Computed values

When Re_6 on 2D hexagonal BN (monolayer) (lowest in energy among the heaped or upright isomers) is calculated with r2SCAN+rVV10, the d_min(Re-Re) in the cluster is 2.42 Å, the shortest distance to a surface N atom is 2.34 Å, the cluster charge by Bader (QTAIM) partitioning is 0.43 e, the cluster net spin magnetic moment from Hirshfeld analysis is 1.8 Bohr magnetons and the adhesion energy relative to the free cluster frozen in its supported geometry (positive = bound) is 2.16 eV.